Calculated properties

r2SCAN predicts that the (21-30) surface of IrB [P-6m2] has a surface energy of 2.17 J/m².
r2SCAN gives a (0 1 -1)-oriented surface of Ca₃Mn₂Ir₂O₁₂ [P1] a surface energy of 1.05 J/m².
r2SCAN gives a (2 1 3)-oriented surface of Be₂SnGeP₄ [I-4] a surface energy of 1.12 J/m².
r2SCAN gives a (21-34)-oriented surface of Sc₃RhO₆ [R-3] a surface energy of 1.53 J/m².